Relaxed structures from a DFT study of Cr on Si's site at the Si core of the basal 90° Shockley partial in SiC (P63mc)

They can include metastable forms and reference structures, such as a clean host or a free molecule. Learned potentials proposed many of the starting structures, and made any amorphous part.

The defect in the dipole's cell (C448CrSi447, charge +1, net moment 1 μB), relaxed in r2SCAN:
896
Lattice="19.5527 -20.1928 -1.5565 17.7566 20.1928 1.5522 0 0 12.3107" pbc="T T T"
Si 8.974 -2.385 -0.185
C 8.889 -5.503 -0.063
C 17.577 -17.965 -0.01
Si 19.37 -17.342 -0.006
C 19.453 -15.449 -0.009
Si 15.94 -14.793 -0.008
Si 21.243 -14.824 -0.01
C 15.97 -12.904 -0.01
C 21.283 -12.921 -0.013
Si 14.207 -12.271 -0.01
Si 19.512 -12.288 -0.011
Si 24.853 -12.312 -0.02
C 14.205 -10.4 -0.012
C 19.52 -10.396 -0.011
C 24.865 -10.4 -0.015
Si 12.429 -9.787 -0.014
Si 17.742 -9.765 -0.011
Si 23.084 -9.758 -0.012
Si 28.433 -9.765 -0.016
C 12.412 -7.915 -0.019
C 17.721 -7.872 -0.011
C 23.076 -7.845 -0.01
C 28.442 -7.834 -0.01
Si 8.883 -7.351 -0.036
Si 14.171 -7.281 -0.012
Si 19.489 -7.242 -0.01
Si 24.858 -7.202 -0.01
Si 30.235 -7.212 -0.016
C 14.13 -5.404 -0.009
C 19.437 -5.351 -0.009
C 24.832 -5.286 -0.006
C 30.261 -5.293 -0.018
Si 10.644 -4.886 -0.02
Si 5.408 -4.811 -0.021
Si 15.875 -4.747 -0.007
Si 21.201 -4.708 -0.011
Si 32.083 -4.694 -0.009
Si 26.621 -4.625 0.026
C 10.653 -3.055 -0.009
C 5.489 -2.925 -0.018
C 15.775 -2.856 0
C 21.088 -2.812 -0.014
C 32.163 -2.787 -0.012
Si 13.989 -2.253 0.002
Si 3.789 -2.238 0.012
Si 19.266 -2.199 -0.008
Si 24.652 -2.118 0.005
Si 30.381 -2.119 -0.017
C 13.787 -0.366 0.027
C 19.061 -0.313 -0.005
C 36.004 -0.304 -0.002
C 26.576 -2.679 0.081
C 4.052 -0.346 0.073
Si 5.931 0.243 0.123
Si 11.992 0.229 0.071
Si 27.194 0.553 0.409
Si 9.406 0.204 1.202
C 8.071 -3.027 1.362
Si 25.083 0.54 1.409
C 8.968 2.095 1.413
C 20.229 -17.98 1.536
C 22.118 -15.466 1.53
C 16.806 -15.431 1.53
Si 23.919 -14.852 1.522
Si 18.585 -14.807 1.529
C 13.326 -12.88 1.529
C 18.623 -12.912 1.528
C 23.953 -12.94 1.521
Si 16.857 -12.279 1.528
Si 22.178 -12.296 1.526
C 11.549 -10.407 1.526
C 16.86 -10.397 1.527
C 22.191 -10.395 1.526
C 27.539 -10.41 1.522
Si 9.773 -9.804 1.523
Si 15.085 -9.774 1.527
Si 20.408 -9.762 1.528
Si 25.76 -9.758 1.524
C 9.765 -7.941 1.51
C 15.063 -7.892 1.525
C 20.392 -7.862 1.529
C 25.762 -7.834 1.528
Si 11.529 -7.322 1.525
Si 16.824 -7.256 1.528
Si 22.167 -7.227 1.528
Si 27.549 -7.194 1.532
C 6.256 -5.455 1.516
C 11.509 -5.462 1.529
C 16.773 -5.37 1.531
C 22.12 -5.331 1.529
C 27.557 -5.27 1.543
Si 8.029 -4.875 1.457
Si 13.242 -4.785 1.529
Si 18.527 -4.726 1.53
Si 23.892 -4.679 1.529
Si 29.385 -4.662 1.534
C 2.886 -2.87 1.542
C 13.168 -2.895 1.541
C 18.415 -2.832 1.533
C 23.782 -2.781 1.527
C 29.455 -2.762 1.538
Si 6.372 -2.357 1.526
Si 11.396 -2.31 1.526
Si 16.611 -2.216 1.54
Si 21.941 -2.177 1.528
Si 33.118 -2.176 1.533
C 21.706 -0.293 1.521
C 33.356 -0.282 1.51
Si 19.899 0.329 1.534
Si 35.161 0.337 1.53
Si 29.937 0.396 1.542
C 14.385 2.178 1.549
C 19.729 2.22 1.539
C 24.912 2.389 1.549
Si 5.181 2.796 1.545
Si 10.753 2.757 1.515
Si 16.155 2.822 1.544
Si 21.469 2.867 1.536
C 5.248 4.697 1.536
C 10.688 4.659 1.53
C 16.069 4.712 1.541
C 21.398 4.75 1.542
C 31.921 4.781 1.546
Si 7.056 5.306 1.508
Si 12.47 5.315 1.539
Si 17.838 5.356 1.541
Si 23.146 5.408 1.548
C 7.077 7.229 1.526
C 12.444 7.226 1.54
C 17.799 7.251 1.542
C 23.119 7.284 1.545
C 28.426 7.327 1.543
Si 10.655 7.852 1.537
Si 16.013 7.87 1.542
Si 21.341 7.889 1.543
Si 26.651 7.92 1.546
C 10.658 9.771 1.541
C 16.007 9.765 1.543
C 21.329 9.766 1.542
C 26.644 9.779 1.537
Si 14.229 10.401 1.543
Si 19.557 10.397 1.543
Si 24.867 10.386 1.539
C 14.251 12.309 1.547
C 19.571 12.287 1.544
C 24.866 12.252 1.535
Si 16.04 12.929 1.547
Si 21.347 12.9 1.542
C 16.094 14.824 1.55
C 21.388 14.781 1.543
Si 27.666 -2.097 1.606
C 11.156 -0.421 1.592
C 1.34 -0.317 1.554
C 16.397 -0.331 1.557
Si 3.15 0.302 1.569
Si 14.572 0.285 1.582
C 3.351 2.194 1.552
C 30.085 2.289 1.565
Si 31.861 2.898 1.55
Si 26.658 3.006 1.604
C 26.664 4.854 1.573
Si 28.426 5.466 1.55
Si 17.891 15.45 1.55
C 18.001 17.346 1.557
Si 16.254 17.994 1.555
C 6.744 -0.522 1.759
C 28.17 -0.242 1.751
C 8.277 -0.526 2.471
Si 8.808 -2.357 2.905
Si 8.882 -7.338 3.045
C 8.878 -5.478 3.02
Si 10.618 -4.83 3.049
Si 24.682 -2.124 3.038
C 24.405 -0.24 2.992
C 30.82 -0.249 3.033
Si 22.553 0.361 3.043
Si 7.942 2.718 2.972
C 7.954 4.641 3.026
C 17.573 -17.964 3.07
Si 19.367 -17.34 3.072
C 19.451 -15.448 3.069
Si 15.951 -14.778 3.069
Si 21.241 -14.823 3.067
C 15.977 -12.895 3.068
C 21.281 -12.921 3.065
Si 14.21 -12.273 3.069
Si 19.511 -12.287 3.067
Si 24.855 -12.314 3.058
C 14.207 -10.402 3.067
C 19.52 -10.396 3.067
C 24.866 -10.401 3.063
Si 12.432 -9.791 3.064
Si 17.742 -9.766 3.067
Si 23.084 -9.759 3.065
Si 28.433 -9.764 3.063
C 12.418 -7.924 3.059
C 17.72 -7.873 3.067
C 23.076 -7.846 3.067
C 28.442 -7.833 3.072
Si 14.173 -7.282 3.063
Si 19.489 -7.242 3.068
Si 24.857 -7.204 3.066
Si 30.235 -7.21 3.076
C 14.134 -5.405 3.064
C 19.436 -5.352 3.069
C 24.831 -5.291 3.066
C 30.261 -5.29 3.085
Si 5.409 -4.817 3.065
Si 15.874 -4.746 3.07
Si 21.199 -4.709 3.068
Si 32.088 -4.7 3.076
Si 26.62 -4.628 3.07
C 5.495 -2.939 3.073
C 10.575 -2.936 3.056
C 15.772 -2.853 3.077
C 21.085 -2.815 3.067
C 32.18 -2.803 3.083
C 26.571 -2.693 3.069
Si 3.784 -2.248 3.082
Si 13.98 -2.247 3.084
Si 19.265 -2.2 3.072
Si 30.413 -2.115 3.076
C 13.702 -0.365 3.139
C 3.97 -0.35 3.112
C 19.057 -0.315 3.071
C 35.996 -0.302 3.081
Si 5.765 0.24 3.147
Si 0.502 0.322 3.097
Si 17.252 0.312 3.084
Si 32.565 0.363 3.063
C 6.067 2.131 3.068
C 11.664 2.12 3.086
C 17.074 2.204 3.081
C 22.355 2.247 3.078
C 32.71 2.256 3.082
C 27.528 2.382 3.144
Si 2.487 2.83 3.094
Si 13.454 2.782 3.089
Si 18.827 2.844 3.077
Si 24.066 2.936 3.096
Si 34.487 2.873 3.08
Si 29.279 3.007 3.095
C 13.378 4.681 3.08
C 18.743 4.73 3.079
C 24.031 4.804 3.098
C 29.3 4.855 3.084
Si 9.759 5.278 3.064
Si 15.158 5.335 3.081
Si 20.5 5.375 3.08
Si 31.072 5.442 3.084
Si 25.779 5.455 3.104
C 9.758 7.207 3.075
C 15.123 7.238 3.081
C 20.464 7.263 3.081
C 25.769 7.316 3.089
Si 7.978 7.86 3.069
Si 13.333 7.859 3.081
Si 18.683 7.879 3.081
Si 23.993 7.908 3.084
Si 29.311 7.925 3.082
C 13.332 9.767 3.083
C 18.672 9.765 3.081
C 23.983 9.772 3.079
Si 11.554 10.416 3.081
Si 16.898 10.399 3.082
Si 22.21 10.393 3.08
C 11.568 12.341 3.086
C 16.918 12.298 3.085
C 22.216 12.272 3.08
Si 13.367 12.948 3.085
Si 18.699 12.918 3.084
Si 23.99 12.87 3.073
C 18.752 14.808 3.088
C 13.411 14.85 3.087
Si 20.538 15.428 3.085
Si 15.222 15.466 3.089
C 15.326 17.365 3.092
Si 18.909 17.979 3.097
Si 11.822 0.22 3.187
Si 27.879 0.573 3.436
Si 8.339 0.214 4.293
C 8.057 -3.006 4.496
Si 29.971 0.548 4.484
C 8.796 2.081 4.503
C 20.227 -17.978 4.611
Si 22.036 -17.359 4.613
C 22.117 -15.465 4.605
C 16.803 -15.433 4.608
Si 23.919 -14.851 4.597
Si 18.584 -14.808 4.609
C 13.323 -12.886 4.608
C 18.622 -12.913 4.607
C 23.952 -12.939 4.597
Si 16.857 -12.279 4.607
Si 22.178 -12.297 4.603
C 11.55 -10.408 4.603
C 16.86 -10.396 4.607
C 22.19 -10.395 4.604
C 27.538 -10.411 4.599
Si 9.773 -9.805 4.598
Si 15.085 -9.772 4.605
Si 20.409 -9.762 4.605
Si 25.76 -9.758 4.602
C 9.766 -7.943 4.584
C 15.062 -7.889 4.604
C 20.393 -7.86 4.606
C 25.76 -7.833 4.606
Si 11.528 -7.32 4.589
Si 16.824 -7.255 4.606
Si 22.169 -7.226 4.606
Si 27.543 -7.186 4.61
C 6.257 -5.461 4.597
C 11.508 -5.457 4.582
C 16.773 -5.37 4.608
C 22.125 -5.326 4.606
C 27.533 -5.249 4.62
Si 8.02 -4.867 4.556
Si 13.248 -4.797 4.603
Si 18.526 -4.726 4.608
Si 23.901 -4.674 4.603
Si 29.337 -4.611 4.609
C 2.889 -2.865 4.623
C 13.183 -2.917 4.612
C 18.415 -2.833 4.611
C 23.811 -2.767 4.595
C 29.331 -2.629 4.607
Si 11.415 -2.363 4.626
Si 6.376 -2.298 4.609
Si 16.613 -2.217 4.615
Si 21.951 -2.176 4.6
Si 33.125 -2.175 4.614
C 1.354 -0.317 4.645
C 16.411 -0.331 4.622
C 21.708 -0.293 4.582
C 33.354 -0.282 4.619
Si 14.598 0.287 4.639
Si 19.897 0.329 4.603
Si 35.157 0.339 4.624
Si 25.11 0.391 4.58
C 3.365 2.188 4.636
C 14.4 2.18 4.622
C 19.724 2.22 4.616
C 24.959 2.287 4.624
C 30.142 2.396 4.624
Si 10.684 2.684 4.598
Si 5.201 2.781 4.629
Si 16.163 2.825 4.62
Si 21.462 2.867 4.614
Si 31.895 2.942 4.62
C 10.655 4.619 4.61
C 5.255 4.687 4.616
C 16.074 4.714 4.619
C 21.395 4.751 4.619
C 26.662 4.84 4.644
C 31.941 4.811 4.621
Si 7.063 5.293 4.588
Si 12.453 5.295 4.616
Si 17.841 5.357 4.619
Si 23.139 5.419 4.625
Si 28.426 5.457 4.629
C 7.08 7.221 4.604
C 12.436 7.215 4.617
C 17.8 7.251 4.62
C 23.115 7.291 4.623
C 28.426 7.321 4.623
Si 10.653 7.852 4.614
Si 16.014 7.87 4.619
Si 21.339 7.892 4.621
Si 26.651 7.921 4.625
C 10.658 9.772 4.619
C 16.007 9.765 4.621
C 21.327 9.768 4.619
C 26.643 9.778 4.615
Si 14.23 10.403 4.621
Si 19.556 10.397 4.621
Si 24.868 10.388 4.616
C 14.25 12.311 4.624
C 19.57 12.287 4.622
C 24.867 12.257 4.612
Si 16.04 12.93 4.624
Si 21.346 12.899 4.62
C 16.094 14.825 4.627
C 21.387 14.78 4.622
Si 17.891 15.451 4.628
C 18.001 17.35 4.635
Si 16.251 17.994 4.633
Si 27.38 -2.077 4.658
C 6.593 -0.402 4.689
Si 3.177 0.298 4.669
Si 26.665 2.987 4.659
C 11.026 -0.534 4.836
C 26.877 -0.24 4.757
C 9.483 -0.554 5.513
Si 8.974 -2.385 5.97
C 17.572 -17.965 6.147
Si 19.368 -17.342 6.15
C 19.452 -15.449 6.147
Si 15.941 -14.791 6.146
Si 21.243 -14.824 6.145
C 15.97 -12.903 6.145
C 21.282 -12.922 6.143
Si 14.207 -12.271 6.145
Si 19.512 -12.288 6.144
Si 24.852 -12.313 6.136
C 14.205 -10.4 6.143
C 19.52 -10.396 6.144
C 24.865 -10.4 6.141
Si 12.429 -9.787 6.142
Si 17.742 -9.765 6.145
Si 23.083 -9.759 6.143
Si 28.433 -9.765 6.139
C 12.412 -7.915 6.136
C 17.721 -7.872 6.145
C 23.074 -7.847 6.145
C 28.441 -7.833 6.145
Si 8.883 -7.351 6.12
Si 14.171 -7.281 6.143
Si 19.489 -7.242 6.145
Si 24.855 -7.206 6.145
Si 30.233 -7.209 6.139
C 8.889 -5.503 6.092
C 14.131 -5.404 6.146
C 19.437 -5.351 6.146
C 24.826 -5.292 6.149
C 30.257 -5.286 6.137
Si 10.644 -4.886 6.136
Si 5.408 -4.811 6.134
Si 15.875 -4.748 6.148
Si 21.201 -4.709 6.145
Si 32.079 -4.69 6.145
C 10.653 -3.055 6.146
C 5.489 -2.925 6.137
C 21.089 -2.811 6.142
C 32.154 -2.781 6.142
Si 19.267 -2.199 6.148
Si 30.367 -2.108 6.131
C 24.264 -0.262 6.107
C 30.626 -0.211 6.098
Si 22.499 0.355 6.133
Si 32.495 0.377 6.135
C 11.69 2.121 6.141
Si 7.953 2.722 6.091
Si 24.066 2.935 6.146
C 7.958 4.644 6.125
Si 9.759 5.281 6.144
Si 7.978 7.86 6.146
Si 26.613 -4.636 6.176
C 15.776 -2.856 6.155
C 26.553 -2.702 6.226
Si 13.989 -2.253 6.158
Si 3.789 -2.238 6.167
Si 24.643 -2.129 6.161
C 13.787 -0.366 6.182
C 4.053 -0.345 6.228
C 19.062 -0.313 6.152
C 36.001 -0.303 6.159
Si 11.992 0.229 6.226
Si 0.495 0.323 6.173
Si 17.244 0.311 6.165
C 6.098 2.14 6.184
C 17.071 2.203 6.162
C 22.351 2.246 6.15
C 32.697 2.259 6.16
C 27.515 2.361 6.209
Si 13.466 2.794 6.152
Si 18.826 2.841 6.158
Si 34.483 2.871 6.161
Si 29.273 2.964 6.168
C 13.383 4.688 6.155
C 18.743 4.729 6.158
C 24.031 4.801 6.157
C 29.293 4.827 6.168
Si 15.161 5.338 6.156
Si 20.5 5.374 6.159
Si 31.066 5.432 6.16
Si 25.781 5.451 6.174
C 9.759 7.209 6.152
C 15.124 7.24 6.157
C 20.464 7.262 6.16
C 25.77 7.313 6.165
Si 13.334 7.858 6.155
Si 18.683 7.879 6.159
Si 23.993 7.907 6.161
Si 29.311 7.925 6.16
C 13.334 9.765 6.158
C 18.672 9.765 6.16
C 23.983 9.772 6.156
Si 11.555 10.412 6.159
Si 16.898 10.399 6.16
Si 22.21 10.392 6.158
C 11.573 12.332 6.164
C 16.918 12.298 6.163
C 22.217 12.271 6.158
Si 13.369 12.947 6.165
Si 18.699 12.919 6.162
Si 23.991 12.867 6.153
C 13.415 14.848 6.17
C 18.752 14.81 6.165
Si 20.539 15.431 6.164
Si 15.224 15.465 6.168
C 15.33 17.365 6.173
Si 18.911 17.98 6.177
Si 5.932 0.243 6.279
Si 27.188 0.55 6.433
Si 9.406 0.204 7.357
C 8.071 -3.027 7.518
Si 8.029 -4.876 7.612
Si 25.077 0.53 7.58
C 8.968 2.095 7.568
C 20.228 -17.98 7.691
C 22.118 -15.467 7.686
C 16.802 -15.433 7.685
Si 23.919 -14.852 7.678
Si 18.583 -14.808 7.685
C 13.326 -12.882 7.685
C 18.622 -12.913 7.683
C 23.953 -12.94 7.677
Si 16.856 -12.28 7.683
Si 22.178 -12.297 7.681
C 11.549 -10.409 7.682
C 16.859 -10.398 7.683
C 22.19 -10.396 7.682
C 27.539 -10.41 7.677
Si 9.773 -9.804 7.678
Si 15.085 -9.774 7.683
Si 20.408 -9.763 7.683
Si 25.76 -9.759 7.68
C 9.765 -7.941 7.666
C 15.063 -7.892 7.681
C 20.391 -7.862 7.684
C 25.761 -7.835 7.683
Si 11.53 -7.323 7.681
Si 16.824 -7.256 7.684
Si 22.166 -7.229 7.684
Si 27.547 -7.195 7.688
C 6.256 -5.455 7.671
C 11.509 -5.463 7.684
C 16.773 -5.37 7.686
C 22.119 -5.332 7.685
C 27.553 -5.27 7.698
Si 13.242 -4.786 7.684
Si 18.527 -4.726 7.686
Si 23.891 -4.682 7.687
Si 29.379 -4.661 7.689
C 2.886 -2.87 7.698
C 13.168 -2.895 7.696
C 18.415 -2.833 7.688
C 23.781 -2.783 7.689
C 29.44 -2.75 7.692
Si 6.372 -2.358 7.682
Si 11.396 -2.31 7.681
Si 16.611 -2.216 7.695
Si 21.94 -2.179 7.686
Si 33.11 -2.174 7.686
Si 27.627 -2.134 7.728
C 11.156 -0.421 7.747
C 1.341 -0.317 7.71
C 16.396 -0.331 7.712
C 21.705 -0.294 7.685
C 33.336 -0.279 7.673
Si 3.151 0.302 7.725
Si 14.572 0.285 7.737
Si 19.897 0.329 7.694
Si 35.152 0.338 7.689
Si 29.921 0.433 7.691
C 3.351 2.194 7.708
C 14.384 2.178 7.704
C 19.73 2.22 7.696
C 30.082 2.306 7.71
C 24.921 2.375 7.699
Si 5.181 2.796 7.7
Si 10.753 2.757 7.67
Si 16.155 2.822 7.7
Si 21.47 2.867 7.693
Si 31.863 2.904 7.701
Si 26.66 3.003 7.738
C 5.248 4.697 7.691
C 10.688 4.659 7.686
C 16.069 4.712 7.697
C 21.398 4.749 7.698
C 31.921 4.784 7.7
C 26.666 4.851 7.72
Si 7.056 5.306 7.664
Si 12.47 5.315 7.694
Si 17.838 5.356 7.697
Si 23.146 5.406 7.703
Si 28.429 5.463 7.705
C 7.077 7.229 7.682
C 12.444 7.226 7.695
C 17.799 7.251 7.697
C 23.12 7.283 7.701
C 28.427 7.323 7.699
Si 10.655 7.852 7.692
Si 16.013 7.87 7.698
Si 21.341 7.889 7.698
Si 26.651 7.919 7.702
C 10.658 9.771 7.697
C 16.007 9.765 7.699
C 21.329 9.765 7.697
C 26.644 9.778 7.693
Si 14.229 10.401 7.699
Si 19.558 10.397 7.698
Si 24.867 10.386 7.695
C 14.251 12.309 7.703
C 19.571 12.287 7.7
C 24.866 12.252 7.69
Si 16.04 12.929 7.703
Si 21.347 12.9 7.697
C 16.094 14.825 7.706
C 21.388 14.781 7.699
Si 17.891 15.45 7.706
C 18.001 17.347 7.713
Si 16.253 17.994 7.711
C 28.106 -0.275 7.781
C 6.744 -0.522 7.914
C 8.277 -0.526 8.627
Si 8.808 -2.357 9.061
Si 7.942 2.718 9.127
C 17.569 -17.965 9.225
Si 19.365 -17.341 9.227
C 19.45 -15.449 9.224
Si 15.948 -14.783 9.225
Si 21.24 -14.823 9.223
C 15.974 -12.899 9.224
C 21.281 -12.921 9.22
Si 14.209 -12.274 9.225
Si 19.511 -12.288 9.222
Si 24.855 -12.314 9.213
C 14.207 -10.403 9.222
C 19.52 -10.396 9.222
C 24.866 -10.401 9.219
Si 12.432 -9.792 9.22
Si 17.741 -9.766 9.222
Si 23.084 -9.759 9.221
Si 28.433 -9.765 9.219
C 12.418 -7.925 9.214
C 17.72 -7.874 9.223
C 23.076 -7.847 9.222
C 28.441 -7.833 9.227
Si 8.882 -7.338 9.2
Si 14.173 -7.282 9.218
Si 19.488 -7.243 9.223
Si 24.857 -7.206 9.222
Si 30.234 -7.212 9.229
C 8.878 -5.479 9.175
C 14.134 -5.405 9.219
C 19.436 -5.352 9.225
C 24.831 -5.292 9.223
C 30.26 -5.291 9.238
Si 5.409 -4.817 9.22
Si 10.618 -4.83 9.204
Si 15.874 -4.746 9.225
Si 21.199 -4.711 9.224
Si 32.085 -4.698 9.23
Si 26.62 -4.633 9.23
C 5.495 -2.94 9.229
C 10.575 -2.936 9.211
C 15.772 -2.853 9.232
C 21.083 -2.817 9.224
C 32.171 -2.797 9.236
C 26.575 -2.689 9.232
Si 3.784 -2.248 9.237
Si 13.98 -2.247 9.24
Si 19.264 -2.2 9.228
Si 24.683 -2.13 9.201
Si 30.4 -2.121 9.233
C 19.053 -0.315 9.227
C 35.994 -0.302 9.235
C 24.427 -0.242 9.163
C 30.758 -0.241 9.198
Si 17.25 0.311 9.24
Si 22.554 0.361 9.207
Si 32.541 0.368 9.224
C 6.067 2.131 9.223
C 11.664 2.12 9.241
C 17.074 2.204 9.236
C 22.362 2.246 9.233
C 32.698 2.257 9.239
Si 2.486 2.83 9.25
Si 13.454 2.782 9.244
Si 18.826 2.844 9.233
Si 34.482 2.872 9.237
C 7.954 4.641 9.181
C 13.378 4.681 9.235
C 18.743 4.73 9.234
C 29.302 4.849 9.241
Si 9.759 5.278 9.22
Si 15.157 5.335 9.237
Si 20.5 5.375 9.236
Si 31.072 5.44 9.239
C 9.758 7.207 9.23
C 15.123 7.239 9.236
C 20.464 7.262 9.236
C 25.771 7.31 9.245
Si 7.978 7.86 9.224
Si 13.333 7.859 9.236
Si 18.683 7.879 9.236
Si 23.994 7.906 9.239
Si 29.311 7.923 9.238
C 13.332 9.767 9.238
C 18.672 9.765 9.237
C 23.984 9.77 9.234
Si 11.553 10.416 9.236
Si 16.898 10.399 9.238
Si 22.211 10.392 9.236
C 11.568 12.342 9.24
C 16.918 12.298 9.24
C 22.217 12.271 9.235
Si 13.366 12.95 9.24
Si 18.699 12.918 9.24
Si 23.99 12.87 9.229
C 18.752 14.808 9.243
C 13.408 14.853 9.242
Si 20.538 15.428 9.241
Si 15.22 15.467 9.244
C 15.32 17.368 9.247
C 13.702 -0.365 9.294
C 3.971 -0.35 9.267
Si 5.765 0.24 9.302
Si 11.821 0.22 9.342
Si 0.501 0.321 9.252
C 27.535 2.398 9.28
Si 24.074 2.932 9.253
Si 29.282 2.997 9.254
C 24.035 4.799 9.251
Si 25.785 5.446 9.259
Si 18.91 17.979 9.252
Cr 27.812 0.513 9.493
Si 8.339 0.213 10.449
C 9.766 -7.943 10.739
Si 11.528 -7.32 10.744
C 11.508 -5.457 10.737
Si 8.02 -4.867 10.711
C 8.057 -3.006 10.651
C 21.703 -0.295 10.735
Si 25.15 0.411 10.742
Si 29.932 0.531 10.687
C 8.796 2.081 10.658
Si 7.063 5.292 10.743
C 20.227 -17.979 10.764
Si 22.036 -17.36 10.767
C 22.117 -15.465 10.76
C 16.802 -15.435 10.764
Si 23.919 -14.851 10.752
Si 18.583 -14.809 10.764
C 13.323 -12.888 10.764
C 18.622 -12.913 10.762
C 23.952 -12.939 10.752
Si 16.856 -12.28 10.763
Si 22.178 -12.296 10.758
C 11.55 -10.408 10.758
C 16.859 -10.397 10.762
C 22.191 -10.395 10.76
C 27.539 -10.412 10.754
Si 9.773 -9.805 10.753
Si 15.085 -9.772 10.76
Si 20.409 -9.762 10.761
Si 25.76 -9.758 10.758
C 15.062 -7.89 10.759
C 20.393 -7.86 10.762
C 25.761 -7.832 10.762
Si 16.824 -7.255 10.761
Si 22.169 -7.226 10.761
Si 27.544 -7.187 10.767
C 6.257 -5.461 10.752
C 16.772 -5.37 10.764
C 22.126 -5.326 10.762
C 27.536 -5.248 10.778
Si 13.248 -4.797 10.758
Si 18.526 -4.727 10.764
Si 23.903 -4.674 10.761
Si 29.343 -4.621 10.767
C 2.889 -2.865 10.777
C 13.183 -2.917 10.768
C 18.413 -2.834 10.766
C 23.813 -2.768 10.753
C 29.346 -2.648 10.767
Si 11.415 -2.363 10.781
Si 6.376 -2.299 10.764
Si 16.612 -2.217 10.771
Si 21.951 -2.177 10.756
Si 33.124 -2.176 10.768
Si 27.423 -2.087 10.819
C 6.593 -0.403 10.844
C 1.356 -0.317 10.799
C 16.409 -0.331 10.778
C 33.348 -0.282 10.768
Si 3.178 0.298 10.824
Si 14.597 0.287 10.795
Si 19.895 0.328 10.756
Si 35.155 0.338 10.776
C 3.366 2.188 10.791
C 14.4 2.18 10.778
C 19.725 2.22 10.77
C 24.962 2.292 10.785
C 30.123 2.377 10.791
Si 10.684 2.684 10.754
Si 5.202 2.781 10.784
Si 16.163 2.825 10.775
Si 21.464 2.867 10.77
Si 31.886 2.933 10.783
Si 26.672 2.967 10.835
C 10.655 4.619 10.765
C 5.255 4.687 10.771
C 16.074 4.714 10.774
C 21.396 4.751 10.774
C 26.668 4.828 10.799
C 31.934 4.804 10.778
Si 12.453 5.295 10.771
Si 17.841 5.357 10.774
Si 23.141 5.418 10.779
Si 28.429 5.451 10.788
C 7.08 7.221 10.759
C 12.436 7.215 10.773
C 17.8 7.252 10.775
C 23.116 7.29 10.777
C 28.427 7.317 10.779
Si 10.653 7.852 10.769
Si 16.014 7.87 10.775
Si 21.339 7.892 10.775
Si 26.653 7.918 10.78
C 10.658 9.772 10.773
C 16.007 9.765 10.776
C 21.328 9.767 10.775
C 26.644 9.775 10.77
Si 14.23 10.403 10.776
Si 19.557 10.397 10.776
Si 24.868 10.387 10.772
C 14.25 12.312 10.778
C 19.571 12.287 10.778
C 24.867 12.256 10.767
Si 16.04 12.93 10.779
Si 21.346 12.899 10.775
C 16.093 14.826 10.781
C 21.388 14.779 10.777
Si 17.891 15.451 10.782
C 18 17.35 10.789
Si 16.25 17.995 10.788
C 11.026 -0.534 10.991
C 26.983 -0.224 11.007
C 9.483 -0.554 11.668
C 24.27 -0.257 12.246
Si 7.953 2.722 12.246
C 30.642 -0.224 12.254
Si 0.497 0.323 12.325
Si 17.243 0.311 12.32
Si 22.506 0.353 12.276
Si 32.5 0.372 12.291
C 6.098 2.14 12.34
C 11.69 2.121 12.297
C 17.071 2.204 12.316
C 22.352 2.246 12.303
C 32.695 2.255 12.317
Si 13.466 2.794 12.308
Si 18.826 2.842 12.312
Si 24.065 2.94 12.309
Si 34.482 2.869 12.318
Si 29.265 2.957 12.345
C 7.958 4.644 12.281
C 13.383 4.688 12.31
C 18.743 4.729 12.313
C 24.03 4.804 12.311
C 29.293 4.824 12.328
Si 9.759 5.281 12.299
Si 15.161 5.338 12.311
Si 20.501 5.374 12.314
Si 25.784 5.445 12.334
Si 31.064 5.429 12.32
C 9.759 7.21 12.307
C 15.124 7.24 12.313
C 20.464 7.262 12.314
C 25.771 7.31 12.32
Si 7.978 7.86 12.301
Si 13.334 7.858 12.311
Si 18.683 7.879 12.314
Si 23.994 7.905 12.316
Si 29.311 7.924 12.316
C 13.334 9.765 12.313
C 18.672 9.765 12.315
C 23.984 9.77 12.311
Si 11.555 10.411 12.313
Si 16.898 10.399 12.315
Si 22.211 10.391 12.313
C 11.574 12.331 12.318
C 16.918 12.298 12.318
C 22.217 12.27 12.313
Si 13.369 12.946 12.319
Si 18.699 12.919 12.317
Si 23.991 12.867 12.308
C 13.415 14.849 12.322
C 18.752 14.809 12.32
Si 20.539 15.43 12.319
Si 15.224 15.465 12.322
C 15.329 17.365 12.326
Si 18.911 17.98 12.332
C 27.513 2.365 12.393
